DFT results

compound	method	remark	result
melt-quenched amorphous indium tin gallium oxide (In0.55Sn0.28Ga0.17O1.64)	r2SCAN	a learned potential made the glass	static dielectric constant 16.233
melt-quenched amorphous Si-Al-Hf-O-N (cation ratio Si:Al:Hf = 36:35:29, N/(N+O) = 0.2)	r2SCAN+rVV10	a learned potential made the glass; this method failed its lab check; its conductivities tend to be low	κ at room temperature in the Allen-Feldman model 0.806 W/(m K); thermal diffusivity D at room temperature 0.364 mm²/s
amorphous Sn80In14Si6 oxide	r2SCAN+rVV10	a learned potential made the glass; this method failed its lab check; its conductivities tend to be low	Allen–Feldman thermal conductivity κ_AF at T = 600 K 0.870 W/(m K)
amorphous Si95Al5 oxynitride with 24% N	r2SCAN	a learned potential made the glass	static dielectric constant 4.975